Within optB88-vdW//rev-vdW-DF2, MoO₂Br₂ on Mo(110) with 5.3 preadsorbed Br atoms per nm² (surface cell area 1.12 nm²) (remark: the same calculation in rev-vdW-DF2 missed its lab check on clean surfaces; the layer rearranges into a higher form than its reference, and a lower one may exist; it may split as it lands) is found to have a change in adsorption energy from the clean surface (positive if weaker) of 1.85 eV. Within rev-vdW-DF2, O* on Ru(10-15) with 5.9 pre-adsorbed O* per nm² (surface cell area 1.69 nm²) (remark: this method missed its lab check on clean surfaces; the search may have missed a lower arrangement of the layer; the clean surface's cell may differ in width) is found to have a change in adsorption energy from the clean surface (positive if weaker) of 0.78 eV.